CoNi15 in P4/mmm, tetragonal
functional: r2SCAN
mean Bader charge (Co): 0.21 e
mean Bader charge (Ni): -0.01 e